1. Zr2InScN4 (No. 65): MACE-MPA-0 (machine-learned potential) Hill-averaged shear modulus GH 104.1 GPa, Young's modulus (Voigt–Reuss–Hill average) 265.6 GPa, Poisson's ratio νH in the Hill approximation 0.276, polycrystalline longitudinal sound velocity 7.046 km/s, speed of sound (shear waves, polycrystal) 3.919 km/s, Debye temperature derived from elastic moduli 564.5 K
2. CaBaS2 (No. 166): PET-OMAD-S (machine-learned potential) Hill-averaged shear modulus GH 29.46 GPa, Young's modulus (Voigt–Reuss–Hill average) 74.28 GPa, elastic stiffness coefficient c11 84.96 GPa, elastic stiffness coefficient c12 30.61 GPa, elastic stiffness coefficient c13 36.82 GPa, elastic stiffness coefficient c33 87.45 GPa
3. VInO4 (No. 63): PET-OMAD-S (machine-learned potential) Hill-averaged shear modulus GH 41.51 GPa, Young's modulus (Voigt–Reuss–Hill average) 106.5 GPa, Poisson's ratio νH in the Hill approximation 0.282, polycrystalline longitudinal sound velocity 5.414 km/s, speed of sound (shear waves, polycrystal) 2.982 km/s, Debye temperature derived from elastic moduli 414.3 K
4. Tl2LaKI6 (No. 146): SevenNet-0 (machine-learned potential) Hill-averaged shear modulus GH 1.49 GPa, Young's modulus (Voigt–Reuss–Hill average) 4.22 GPa, elastic stiffness coefficient c11 12.85 GPa, elastic stiffness coefficient c12 10.54 GPa, elastic stiffness coefficient c13 7.47 GPa, elastic stiffness coefficient c33 8.57 GPa
5. Zn3Se2Te (No. 156): PET-OMat-S (machine-learned potential) Hill-averaged shear modulus GH 24.17 GPa, Young's modulus (Voigt–Reuss–Hill average) 62.39 GPa, elastic stiffness coefficient c11 87.42 GPa, elastic stiffness coefficient c12 32.74 GPa, elastic stiffness coefficient c13 27.92 GPa, elastic stiffness coefficient c33 94.66 GPa
6. HfZr3Nb2N6 (P-6m2): PET-MAD-S 1.6 (machine-learned potential) Hill-averaged shear modulus GH 174.7 GPa, Young's modulus (Voigt–Reuss–Hill average) 422.5 GPa, elastic stiffness coefficient c11 489.1 GPa, elastic stiffness coefficient c12 137.6 GPa, elastic stiffness coefficient c13 97.02 GPa, elastic stiffness coefficient c33 539.6 GPa
7. Ga2BaSiN4 (No. 121): GGA-PBEsol Hill-averaged shear modulus GH 59.48 GPa, Young's modulus (Voigt–Reuss–Hill average) 157.0 GPa, elastic stiffness coefficient c11 237.4 GPa, elastic stiffness coefficient c12 119.5 GPa, elastic stiffness coefficient c13 121.0 GPa
8. ZnCu2GeTeSe3 (No. 1): SevenNet-l3i5 (machine-learned potential) Hill-averaged shear modulus GH 19.84 GPa, Young's modulus (Voigt–Reuss–Hill average) 53.35 GPa, highest phonon frequency at q = 0 for the cell used in the calculation 231.0 cm⁻¹, Cu2ZnGeTe4–Cu2ZnGeSe4 mixing energy (I-4 endmembers as reference) 7.175 meV atom⁻¹, Poisson's ratio νH in the Hill approximation 0.344, polycrystalline longitudinal sound velocity 3.902 km/s
9. Ga2In2S3Te (No. 156): MACE-MPA-0+D3(BJ) (machine-learned potential) Hill-averaged shear modulus GH 20.39 GPa, Young's modulus (Voigt–Reuss–Hill average) 51.45 GPa, elastic stiffness coefficient c11 74.99 GPa, elastic stiffness coefficient c12 26.32 GPa, elastic stiffness coefficient c13 16.49 GPa, elastic stiffness coefficient c33 59.11 GPa
10. In4NP2As (No. 160): GFN1-xTB (tight binding) Hill-averaged shear modulus GH 15.88 GPa, Young's modulus (Voigt–Reuss–Hill average) 43.82 GPa, elastic stiffness coefficient c11 91.22 GPa, elastic stiffness coefficient c12 46.77 GPa, elastic stiffness coefficient c13 42.40 GPa, elastic stiffness coefficient c33 102.3 GPa
11. BaSeI (No. 71): PET-MAD-S 1.6 (machine-learned potential) Hill-averaged shear modulus GH 8.46 GPa, Young's modulus (Voigt–Reuss–Hill average) 21.92 GPa, Poisson's ratio νH in the Hill approximation 0.296, polycrystalline longitudinal sound velocity 2.528 km/s, speed of sound (shear waves, polycrystal) 1.360 km/s, Debye temperature derived from elastic moduli 130.5 K
12. Ag7Al (Fm-3m): GFN1-xTB (tight binding) Hill-averaged shear modulus GH 20.01 GPa, Young's modulus (Voigt–Reuss–Hill average) 56.44 GPa, elastic stiffness coefficient c11 120.4 GPa, elastic stiffness coefficient c12 96.86 GPa, elastic stiffness coefficient c44 28.58 GPa, Poisson's ratio νH in the Hill approximation 0.410
13. Bi4Se4I3Br (No. 8): PET-OMat-S+D3(BJ) (machine-learned potential) Hill-averaged shear modulus GH 7.91 GPa, Young's modulus (Voigt–Reuss–Hill average) 20.63 GPa, highest phonon frequency at q = 0 for the cell used in the calculation 177.2 cm⁻¹, BiSeI–BiSeBr mixing energy (P21/m endmembers as reference) 1.549 meV atom⁻¹, Poisson's ratio νH in the Hill approximation 0.304
14. Mg3ZrSc2Pd6 (Immm): PET-OMAD-S (machine-learned potential) Hill-averaged shear modulus GH 35.99 GPa, Young's modulus (Voigt–Reuss–Hill average) 97.45 GPa, Poisson's ratio νH in the Hill approximation 0.354, polycrystalline longitudinal sound velocity 4.635 km/s, speed of sound (shear waves, polycrystal) 2.203 km/s, Debye temperature derived from elastic moduli 288.9 K
15. Ga2In5As3Sb4 (No. 160): GGA-PBEsol Hill-averaged shear modulus GH 23.51 GPa, Young's modulus (Voigt–Reuss–Hill average) 60.79 GPa, elastic stiffness coefficient c11 82.24 GPa, elastic stiffness coefficient c12 33.34 GPa, elastic stiffness coefficient c13 28.65 GPa, elastic stiffness coefficient c33 94.63 GPa
16. Ni4InAl3 (P4/mmm): PET-OMat-S (machine-learned potential) Hill-averaged shear modulus GH 62.89 GPa, Young's modulus (Voigt–Reuss–Hill average) 164.6 GPa, elastic stiffness coefficient c11 185.5 GPa, elastic stiffness coefficient c12 127.3 GPa, elastic stiffness coefficient c13 113.4 GPa, elastic stiffness coefficient c33 208.0 GPa
17. NiCo2Au3O6 (No. 12): SevenNet-l3i5 (machine-learned potential) (remark: not the ground state) Hill-averaged shear modulus GH 39.33 GPa, Young's modulus (Voigt–Reuss–Hill average) 108.7 GPa, highest phonon frequency at q = 0 for the cell used in the calculation 628.9 cm⁻¹, Poisson's ratio νH in the Hill approximation 0.382, polycrystalline longitudinal sound velocity 4.502 km/s, speed of sound (shear waves, polycrystal) 1.965 km/s
18. In6AsSb5 (No. 156): GGA-PBEsol Hill-averaged shear modulus GH 20.56 GPa, Young's modulus (Voigt–Reuss–Hill average) 53.37 GPa, elastic stiffness coefficient c11 75.33 GPa, elastic stiffness coefficient c12 30.88 GPa, elastic stiffness coefficient c13 25.94 GPa, elastic stiffness coefficient c33 80.41 GPa
19. AlCuBeSe3 (No. 8): r²SCAN Hill-averaged shear modulus GH 37.25 GPa, Young's modulus (Voigt–Reuss–Hill average) 95.72 GPa, Poisson's ratio νH in the Hill approximation 0.285, polycrystalline longitudinal sound velocity 5.170 km/s, speed of sound (shear waves, polycrystal) 2.835 km/s
20. P2Se3 (No. 164): LDA Hill-averaged shear modulus GH 24.35 GPa, Young's modulus (Voigt–Reuss–Hill average) 62.52 GPa, elastic stiffness coefficient c11 137.5 GPa, elastic stiffness coefficient c12 37.07 GPa, elastic stiffness coefficient c13 19.60 GPa, elastic stiffness coefficient c33 54.68 GPa
21. ScInCu2O4 (No. 12): GGA-PBEsol Hill-averaged shear modulus GH 38.76 GPa, Young's modulus (Voigt–Reuss–Hill average) 106.4 GPa, Poisson's ratio νH in the Hill approximation 0.373, polycrystalline longitudinal sound velocity 5.880 km/s, speed of sound (shear waves, polycrystal) 2.650 km/s
22. V4WTa3Ge4 (No. 107): MACE-MPA-0 (machine-learned potential) (remark: doubtful: the cell is unstable against strain in DFT) Hill-averaged shear modulus GH 77.30 GPa, Young's modulus (Voigt–Reuss–Hill average) 206.5 GPa, Poisson's ratio νH in the Hill approximation 0.336, polycrystalline longitudinal sound velocity 5.253 km/s, speed of sound (shear waves, polycrystal) 2.612 km/s, Debye temperature derived from elastic moduli 354.6 K
23. TaNbAs2 (Imm2): LDA Hill-averaged shear modulus GH 102.9 GPa, Young's modulus (Voigt–Reuss–Hill average) 262.1 GPa, Poisson's ratio νH in the Hill approximation 0.274, polycrystalline longitudinal sound velocity 5.608 km/s, speed of sound (shear waves, polycrystal) 3.131 km/s, Debye temperature derived from elastic moduli 405.6 K
24. MgYNO (P4/mmm): MACE-MPA-0 (machine-learned potential) Hill-averaged shear modulus GH 114.3 GPa, Young's modulus (Voigt–Reuss–Hill average) 275.4 GPa, elastic stiffness coefficient c11 284.5 GPa, elastic stiffness coefficient c12 49.75 GPa, elastic stiffness coefficient c13 91.68 GPa, elastic stiffness coefficient c33 394.2 GPa